SiO2 (P41212), at 6 GPa / GGA-PBEsol / enthalpy with the I4/mmm phase taken as zero: -180.5 meV atom⁻¹